compound	system	method	remark	result
dried amorphous SiO2, with strained, exposed Si and 1.4 free OH per nm²	C atom (bonded to 3 H and Si; C-Si 1.85 Å) of intact adsorbed SiMe2(NMe2)2, coverage 0.69 per nm²	PBEsol ΔSCF on r2SCAN+rVV10 geometries	its lab check passed, but had no case like this; one small patch, and a learned potential made the glass; the surface is metastable, as it has a lower form	core-level C 1s binding energy (from the vacuum level of the adsorbate-free surface, calibrated to one measured line) 290.75 eV
dimerized (100) surface of Si0.5Ge0.5 with (2×1) periodicity and one hydrogen atom adsorbed on each dimer atom	C atom (in C3H9Si; bonded to 3 H and Si; one of 3 alike) of the adsorbed product of the step Si-H* + SiMe3(NMe2) → Si-SiMe3* + HNMe2, coverage 0.82 per nm²	HSE06 ΔSCF on r2SCAN+rVV10 geometries	its lab check passed, but had no case like this; one random arrangement of the alloy; the product may have lower forms	core-level C 1s binding energy (from the vacuum level of the adsorbate-free surface, calibrated to one measured line) 288.75 eV
surface-hydroxylated m-ZrO2(-111) (4.5 OH_br/nm²)	C atom (in C6H13S; bonded to 2 H and 2 C; one of 4 alike) of reacted HexSH (split into C6H13S (on Zr) and H (on O)), coverage 0.75 per nm²	PBEsol ΔSCF on r2SCAN+rVV10 geometries	its lab check passed, but had no case like this; other products may be lower	core-level C 1s binding energy (from the vacuum level of the adsorbate-free surface, calibrated to one measured line) 289.26 eV
bare NiSi (010) substrate (Pnma axes, b < a, c)	C atom (bonded to 2 H, C and Ga, and to Ni of the surface) of intact adsorbed GaEt3, coverage 0.89 per nm²	r2SCAN ΔSCF on r2SCAN+rVV10 geometries	its lab check passed, but had no case like this; the thin slab distorts; the surface is metastable, as it has a lower form; partly dissociated, with a bond stretched by over 18%; at best metastable, as a reacted form is lower	core-level C 1s binding energy (from the Fermi level, calibrated to one measured line) 283.45 eV
bare α-Al2O3(0001)	C atom (in C4H12NSi; bonded to 3 H and N; one of 2 alike) of the adsorbed product of the step SiMe2(NMe2)2 → SiMe2(NMe2)* + NMe2*, coverage 0.73 per nm²	PBEsol ΔSCF on r2SCAN+rVV10 geometries	its lab check passed, but had no case like this; the product may have lower forms	core-level C 1s binding energy (from the vacuum level of the adsorbate-free surface, calibrated to one measured line) 290.65 eV
adsorbate-free Mo(110)	C atom (bonded to H, C and S, and to Mo of the surface) of intact adsorbed thiophene, coverage 0.89 per nm²	r2SCAN ΔSCF on r2SCAN+rVV10 geometries	its lab check passed, but had no case like this; at best metastable, as a reacted form is lower	core-level C 1s binding energy (from the Fermi level, calibrated to one measured line) 284.14 eV
adsorbate-free Ru(0001)	C atom (bonded to 2 O and C) of intact adsorbed EtCOOH, coverage 0.99 per nm²	PBEsol ΔSCF on r2SCAN+rVV10 geometries	its lab check passed, but had no case like this	core-level C 1s binding energy (from the Fermi level, calibrated to one measured line) 287.43 eV
amorphous InGaZnO4 with 6.9 OH per nm²	C atom (in CH4GaO; bonded to 3 H and Ga) of the adsorbed product of the step O-GaMe2* + H2O → O-GaMe(OH)* + CH4 (earlier: GaMe3 binds at O-H and loses Me as CH4), coverage 0.86 per nm²	PBEsol ΔSCF on r2SCAN+rVV10 geometries	its lab check passed, but had no case like this; one small patch, and a learned potential made the glass; the surface is metastable, as it has a lower form; the product may have lower forms	core-level C 1s binding energy (from the vacuum level of the adsorbate-free surface, calibrated to one measured line) 289.48 eV